Q: What does GGA-PBE give for Be₄AgLi₃P₄ [I4mm]?
A: The energy relative to the composition-weighted average of LiBeP and AgBeP in their P4/nmm forms is -5.540 meV per atom.

Task: estimate the PET-OMat-S (machine-learned potential) result for Be₄Ag₃LiP₄ [I4mm] (remark: doubtful: the cell and its end members may not have kept one structure).
Answer: energy relative to the composition-weighted average of LiBeP and AgBeP in their P4/nmm forms -2.126 meV per atom